DFT results

r2SCAN gives BaPdInGa (R3m) a reflectance (λ = 450 nm) of 28 %, a reflectance (λ = 550 nm) of 55 %, a reflectance (λ = 633 nm) of 62 % and a reflectance (λ = 650 nm) of 61 %.
r2SCAN predicts that hexagonal Sc2Zn6Ge3 (P-62m) has a reflectance (λ = 450 nm) of 57 %, a reflectance (λ = 550 nm) of 62 %, a reflectance (λ = 633 nm) of 62 % and a reflectance (λ = 650 nm) of 62 %.
r2SCAN+rVV10 predicts that tetragonal LaIrIn2Bi (P4/mmm) has a reflectance (λ = 450 nm) of 53 %, a reflectance (λ = 550 nm) of 54 %, a reflectance (λ = 633 nm) of 51 % and a reflectance (λ = 650 nm) of 50 %.
r2SCAN predicts that rhombohedral Ca3Ni7Zn2 (R-3m) has a reflectance (λ = 450 nm) of 49 %, a reflectance (λ = 550 nm) of 58 %, a reflectance (λ = 633 nm) of 60 % and a reflectance (λ = 650 nm) of 60 %.
r2SCAN predicts that rhombohedral Ba2Pd6InSi (R-3m) has a reflectance (λ = 450 nm) of 53 %, a reflectance (λ = 550 nm) of 52 %, a reflectance (λ = 633 nm) of 52 % and a reflectance (λ = 650 nm) of 51 %.
r2SCAN gives TiRuIr6 (P4/mmm) a reflectance (λ = 450 nm) of 69 %, a reflectance (λ = 550 nm) of 67 %, a reflectance (λ = 633 nm) of 64 % and a reflectance (λ = 650 nm) of 66 %.
r2SCAN+rVV10 predicts that Rb3Ag2HgCl9 (P-3m1) has a reflectance (λ = 450 nm) of 4 %, a reflectance (λ = 550 nm) of 2 %, a reflectance (λ = 633 nm) of 5 % and a reflectance (λ = 650 nm) of 9 %.
r2SCAN gives tetragonal Y2HfN3 (I4/mmm) a reflectance (λ = 450 nm) of 16 %, a reflectance (λ = 550 nm) of 4 %, a reflectance (λ = 633 nm) of 40 % and a reflectance (λ = 650 nm) of 53 %.
r2SCAN gives HfZr5In4 (P4/mmm) a reflectance (λ = 450 nm) of 46 %, a reflectance (λ = 550 nm) of 48 %, a reflectance (λ = 633 nm) of 51 % and a reflectance (λ = 650 nm) of 52 %.
r2SCAN gives tetragonal Rh2FeAl (P4/mmm) a reflectance (λ = 450 nm) of 56 %, a reflectance (λ = 550 nm) of 57 %, a reflectance (λ = 633 nm) of 58 % and a reflectance (λ = 650 nm) of 58 %.
r2SCAN gives tetragonal PdAg3 (I4/mmm) a reflectance (λ = 450 nm) of 51 %, a reflectance (λ = 550 nm) of 56 %, a reflectance (λ = 633 nm) of 63 % and a reflectance (λ = 650 nm) of 64 %.
r2SCAN predicts that Sc2IrGe (P21/m) has a reflectance (λ = 450 nm) of 46 %, a reflectance (λ = 550 nm) of 51 %, a reflectance (λ = 633 nm) of 50 % and a reflectance (λ = 650 nm) of 51 %.
r2SCAN predicts that tetragonal NbPdAl (I4mm) has a reflectance (λ = 450 nm) of 49 %, a reflectance (λ = 550 nm) of 53 %, a reflectance (λ = 633 nm) of 54 % and a reflectance (λ = 650 nm) of 55 %.
r2SCAN gives tetragonal Ca2Pd4SnSb3 (P-4m2) a reflectance (λ = 450 nm) of 27 %, a reflectance (λ = 550 nm) of 52 %, a reflectance (λ = 633 nm) of 62 % and a reflectance (λ = 650 nm) of 64 %.
r2SCAN predicts that orthorhombic VAl (Pmma) has a reflectance (λ = 450 nm) of 52 %, a reflectance (λ = 550 nm) of 52 %, a reflectance (λ = 633 nm) of 53 % and a reflectance (λ = 650 nm) of 54 %.
r2SCAN gives monoclinic La2PtSn3 (Cm) a reflectance (λ = 450 nm) of 51 %, a reflectance (λ = 550 nm) of 54 %, a reflectance (λ = 633 nm) of 56 % and a reflectance (λ = 650 nm) of 56 %.
r2SCAN predicts that tetragonal BaAuGa2Ge (I4mm) has a reflectance (λ = 450 nm) of 53 %, a reflectance (λ = 550 nm) of 56 %, a reflectance (λ = 633 nm) of 57 % and a reflectance (λ = 650 nm) of 56 %.
r2SCAN predicts that orthorhombic Mg6Ni2In (Immm) has a reflectance (λ = 450 nm) of 70 %, a reflectance (λ = 550 nm) of 69 %, a reflectance (λ = 633 nm) of 66 % and a reflectance (λ = 650 nm) of 66 %.
r2SCAN predicts that cubic Sc6In2O (Fm-3m) has a reflectance (λ = 450 nm) of 40 %, a reflectance (λ = 550 nm) of 53 %, a reflectance (λ = 633 nm) of 50 % and a reflectance (λ = 650 nm) of 50 %.
r2SCAN gives tetragonal Mg2Au5Ga (I4/mmm) a reflectance (λ = 450 nm) of 69 %, a reflectance (λ = 550 nm) of 75 %, a reflectance (λ = 633 nm) of 83 % and a reflectance (λ = 650 nm) of 83 %.
r2SCAN+rVV10 gives orthorhombic NaPbBi (Cmc21) a reflectance (λ = 450 nm) of 62 %, a reflectance (λ = 550 nm) of 56 %, a reflectance (λ = 633 nm) of 53 % and a reflectance (λ = 650 nm) of 53 %.
r2SCAN gives orthorhombic Hf3Nb2B6 (Cmmm) a reflectance (λ = 450 nm) of 43 %, a reflectance (λ = 550 nm) of 50 %, a reflectance (λ = 633 nm) of 49 % and a reflectance (λ = 650 nm) of 49 %.
r2SCAN gives tetragonal MnNiAl2 (P4/mmm) a reflectance (λ = 450 nm) of 49 %, a reflectance (λ = 550 nm) of 45 %, a reflectance (λ = 633 nm) of 41 % and a reflectance (λ = 650 nm) of 41 %.
r2SCAN predicts that tetragonal Fe5IrSi2 (P-4m2) has a reflectance (λ = 450 nm) of 54 %, a reflectance (λ = 550 nm) of 58 %, a reflectance (λ = 633 nm) of 57 % and a reflectance (λ = 650 nm) of 57 %.